formula, space group, theory, minimum optical phonon frequency ω_min at the Γ point (imaginary modes negative) [cm⁻¹], average high-frequency dielectric constant, long-wavelength index of refraction (isotropic average), birefringence n_∥ − n_⊥ relative to the optic axis
magnesium hafnate (MgHfO3), No. 161, GGA-PBE, 152.7, 4.048, 2.012, -0.022